Computed values

1. Ir(cyclo[C(CHCH3)CHCHCHCH]) adsorbed on Al/Ir-terminated IrAl(110): rev-vdW-DF2 minimum adsorbate–surface Ir–Al distance 2.38 angstrom, nearest-neighbour distance from adsorbate Ir to surface Ir 2.55 angstrom, minimum adsorbate–surface C–Ir distance 2.21 angstrom, Ir–C bond length in the adsorbate 2.09 angstrom, maximum C-C bond length within the adsorbate 1.52 angstrom